Computed values

[r2SCAN] trigonal C4Mo2SiTi (P3m1, trigonal), P3m1 order with 20% unlike pairs: electronic density of states near the Fermi level (within about 0.4 eV) = 0.255 states/eV per atom